Computed values

Compound & Space group & Case & Theory & Remark & log₁₀ K_pair at 100 °C (dilute-limit equilibrium ratio of pair concentration to the product of isolated-solute concentrations, all per host atom) & log₁₀ K_pair at 400 °C (dilute-limit equilibrium ratio of pair concentration to the product of isolated-solute concentrations, all per host atom) \\
\hline
Ir (iridium) & Fm-3m, #225 & pair of hydrogen and nitrogen interstitials, 108-site supercell & PBEsol on rescaled r2SCAN geometries & not checked against measurements; only an order of magnitude, with no vibrational entropy & 1.4 & 1.3 \\
NiSi (nickel monosilicide) & Pnma, #62 & As-F complex (substitutional As and off-center substitutional F on two Si sites), MnP type structure, 96-site supercell & r2SCAN & not checked against measurements; may include binding to the vacancy beside F; the interaction reaches far, so further shells and periodic images may matter; only an order of magnitude, with no vibrational entropy & 5.1 & 3.2 \\